Calculations on CoF₃ (R3̄c, #167) with r²SCAN yield an energy of formation of -2.16 eV/atom. Measurements on it find a formation enthalpy of -790 kJ/mol (298 K).
With r²SCAN, we obtain for C15 Laves phase BaPd₂ (Fd3̄m, #227) an energy of formation of -0.65 eV/atom.
Calculations on LaRu₂P₂ (I4/mmm, #139) with r²SCAN yield an energy of formation of -1.14 eV/atom.
Calculations on BiOAt (P4/nmm) with r2SCAN+rVV10 yield an energy of formation of -0.99 eV/atom.
Calculations on NaSn₂ (P6/mmm, #191) with r²SCAN yield an energy of formation of -0.15 eV/atom. Experimentally, NaSn2 (phase not stated) has a formation enthalpy of -20 kcal/mol (298 K).
Calculations on Rb2Al2O(BO3)2 (P312) with r²SCAN yield an energy of formation of -2.81 eV/atom.
Calculations on Sb₄O₅Br₂ (P2₁/c, #14) with r2SCAN+rVV10 yield an energy of formation of -1.30 eV/atom.
With r2SCAN+rVV10, we obtain for LuInSe₂ (R3̄m, #166) an energy of formation of -1.44 eV/atom.
With r2SCAN+U, we obtain for LiFeTi₂O₆ (R3, #146) an energy of formation of -2.75 eV/atom.
With r²SCAN, we obtain for Mg₃Ti₅C₂O₄ (P3m1, #156) an energy of formation of -1.99 eV/atom.
Calculations on Na₂BeSi₂O₆ (I4̄2m, #121) with r²SCAN yield an energy of formation of -2.75 eV/atom.
With r²SCAN, we obtain for Pd₃InH (Pm3̄m, #221) an energy of formation of -0.47 eV/atom.
Calculations on NaW2N2F7 (Cm) with r²SCAN yield an energy of formation of -2.25 eV/atom.
With r²SCAN, we obtain for Ca2PdTiO6 (P21/c) an energy of formation of -2.55 eV/atom.
With r²SCAN, we obtain for Ru2Ir7C (P-6m2) an energy of formation of 0.09 eV/atom.
Calculations on CsRb2LuF6 (P42/n) with r²SCAN yield an energy of formation of -3.55 eV/atom.
With r2SCAN+rVV10, we obtain for AgAlCl4 (Pmn21) an energy of formation of -1.45 eV/atom.
With r2SCAN+rVV10, we obtain for ReSnAs (C2/m) an energy of formation of 0.01 eV/atom.
Calculations on Na2GeSe3 (Cmc21) with r2SCAN+rVV10 yield an energy of formation of -0.84 eV/atom.
With r²SCAN, we obtain for CaPd₃ (Pm3̄m, #221) an energy of formation of -0.52 eV/atom.
With PBE, we obtain for PaPtP (P6̄m2, #187) an energy of formation of -1.16 eV/atom.
Calculations on KNaSeS₂ (Cmc2₁, #36) with r2SCAN+rVV10 yield an energy of formation of -0.88 eV/atom.
Calculations on BaAlGe (P6̄m2, #187) with r²SCAN yield an energy of formation of -0.57 eV/atom.
With r²SCAN, we obtain for Li₅AuO₄ (C2/m, #12) an energy of formation of -1.66 eV/atom.
Calculations on SnNbS₂ (P6₃/mmc, #194) with optB86b-vdW yield an energy of formation of -0.97 eV/atom.
Calculations on LiCeNi₂P₂ (P3̄m1, #164) with r²SCAN yield an energy of formation of -1.01 eV/atom.
Calculations on double perovskite Sr₂ScSbO₆ (P2₁/c, #14) with r²SCAN yield an energy of formation of -2.96 eV/atom.
With r²SCAN, we obtain for YTiGeH (I4/mmm, #139) an energy of formation of -0.81 eV/atom.
With r²SCAN, we obtain for YGaC₃ (P6/mmm, #191) an energy of formation of -0.31 eV/atom.
With r²SCAN, we obtain for AuAlSe2 (Ibam) an energy of formation of -0.68 eV/atom.
Calculations on Zn₃(BO₃)As (R3c, #161) with r²SCAN yield an energy of formation of -1.37 eV/atom.
With r2SCAN+rVV10, we obtain for CdTlSb (Pnma, #62) an energy of formation of -0.11 eV/atom.